{"formula": "transition state for the gas-phase protolysis reaction HfFI₃ + HI → HfI₄ + HF", "case": "singlet pathway", "xc": "ωB97X-D3(BJ)", "absolute frequency of the imaginary mode [cm-1]": 703, "Σq_Hirshfeld (atoms of reactant 1) [e]": -0.08}
{"formula": "rhombohedral TiBaO₃", "sg": "#160", "case": "silver interstitial", "xc": "r2SCAN meta-GGA", "Bader charge on Ag for defect charge state q = +3 [e]": 1.08, "Bader charge on Ag for defect charge state q = +2 [e]": 0.83, "Bader charge on Ag for defect charge state q = +1 [e]": 0.57}
{"formula": "Si dangling bond with mixed Ge/O/Si backbonding near the interface of a HfO₂/SiO₂ stack on Si₀.₅Ge₀.₅(001) pseudomorphic to Si", "case": "0.7 Å into the Si0.5Ge0.5 from interface 1, the upper (001) face of Si0.5Ge0.5 against SiO2, total charge 0, reaction: among the atoms of Si• + H2S, a step that breaks Ge-Si, Hf-S and S-H and forms Si-H and Si-S", "xc": "HSE06 hybrid DFT", "remark": "one path at one site in one model; not checked against measurements", "ΔEIS vs. DB⁰ + H₂S(g) [eV]": -0.74, "relative energy of the final state (zero: separated neutral dangling bond and H₂S gas molecule) [eV]": -0.62}
{"formula": "zircon-type HfSiO₄", "case": "hydrogen interstitial neighboring a substitutional boron impurity at the silicon site, charge -1, spin 1/2, about C1 symmetry, nucleus: O with 1 Si at 1.65 Å and 2 Hf at 2.08 to 2.26 Å, 2.81 Å from the atom with the most spin", "xc": "r2SCAN on HSE06 geometries", "remark": "this charge is never the stable one; in a test radical the isotropic part was over 25% off the all-electron value", "¹⁷O isotropic hyperfine coupling constant [MHz]": -46.8, "¹⁷O dipolar hyperfine coupling T (A∥ = a_iso + 2T) [MHz]": -7.17}